Calculated properties

Ag3Ba5 [Fmmm, no. 69] / r²SCAN+D4 / DOS near E_F (about ±0.4 eV) 0.979 states/eV per atom